DFT results

crystal  symmetry  theory  result
C₂ScTi  R-3m  DFT-r2SCAN  theoretical density 4.28 g/cm³; energy relative to competing phases 157 meV per atom; crystal binding energy relative to isolated atoms 6.62 eV per atom; density of states at the Fermi energy 0.44 per eV per atom
CuNa₃O₂  Ibam  DFT-r2SCAN  theoretical density 3.39 g/cm³; energy relative to competing phases 7 meV per atom; crystal binding energy relative to isolated atoms 3.37 eV per atom
Bi₂Cl₄HgSe₂  Pnnm  DFT-PBEsol  static dielectric constant ε_0 34.1
O₁₂Rb₄Re₂W  P-3  DFT-r2SCAN  static dielectric constant ε_0 6.3